{"formula": "AlLaNiPd", "sg": "P-3m1, No. 164", "xc": "DFT (r2SCAN)", "interband ε2 at 0.5 eV": 88, "interband ε2 at 0.75 eV": 43, "interband ε2 at 1 eV": 25, "interband ε2 at 1.25 eV": 18, "interband ε2 at 1.5 eV": 15, "interband ε2 at 2 eV": 14}
{"formula": "Ca2Ge4Ni3Ru", "sg": "P-4m2, No. 115", "xc": "DFT (r2SCAN)", "interband ε2 at 0.5 eV": 44, "interband ε2 at 0.75 eV": 39, "interband ε2 at 1 eV": 34, "interband ε2 at 1.25 eV": 37, "interband ε2 at 1.5 eV": 30, "interband ε2 at 2 eV": 15}
{"formula": "BiInN2Ti4", "sg": "P-6m2, No. 187", "xc": "DFT (r2SCAN)", "interband ε2 at 3 eV": 11, "interband ε2 at 5 eV": 13}
{"formula": "Al4NiPt3", "sg": "R3, No. 146", "xc": "DFT (r2SCAN)", "interband ε2 at 3 eV": 15, "interband ε2 at 5 eV": 8.8}
{"formula": "F12Mg3NaRb4", "sg": "Im-3m, No. 229", "xc": "DFT (r2SCAN)", "interband ε2 at 0.5 eV": 0.64, "interband ε2 at 0.75 eV": 0.44, "interband ε2 at 1 eV": 0.34, "interband ε2 at 1.25 eV": 0.14, "interband ε2 at 1.5 eV": 0.04, "interband ε2 at 2 eV": 0.02}
{"formula": "Mg2PdSc2", "sg": "I4/mmm, No. 139", "xc": "DFT (r2SCAN)", "interband ε2 at 3 eV": 10, "interband ε2 at 5 eV": 8.6}
{"formula": "Y6P5", "sg": "C2/m", "xc": "DFT (r2SCAN)", "interband ε2 at 3 eV": 8.2, "interband ε2 at 5 eV": 8.1}
{"formula": "Au3Ca2Sn", "sg": "Pmm2, No. 25", "xc": "DFT (r2SCAN)", "interband ε2 at 0.5 eV": 22, "interband ε2 at 0.75 eV": 19, "interband ε2 at 1 eV": 31, "interband ε2 at 1.25 eV": 30, "interband ε2 at 1.5 eV": 17, "interband ε2 at 2 eV": 13}